{"formula": "substitutional Mo on the Si site in freestanding MoSi2N4 monolayer", "xc": "r2SCAN+rVV10", "remark": "not checked against measurements", "formation energy when neutral (from bcc Mo and diamond-structure Si) [eV]": 4.57}